First-principles data

| compound | system | functional | remark | Br–H bond length [Å] | adsorbate–substrate bond distance d(Br–Hf) [Å] | H···O distance of the donated hydrogen bond [Å] | vertical position with respect to the top non-H surface atom prior to adsorption [Å] |
|---|---|---|---|---|---|---|---|
| hydroxylated (-111) face of monoclinic-phase HfO2 bearing 2.3 terminal and 2.3 bridging OH groups per square nanometer | Br atom (bonded to H, and to Hf of the surface; donating an H bond to O) of intact adsorbed HBr, coverage 0.76 per nm² | r2SCAN+rVV10 | at best metastable, as a reacted form is lower | 1.50 | 3.20 | 1.67 | 1.1 |